First-principles data

We ran r2SCAN on hexagonal Sc$_{7}$P$_{3}$ in #186 and found that its DOS within ~0.4 eV of E$_{F}$ is 0.854 states/eV per atom.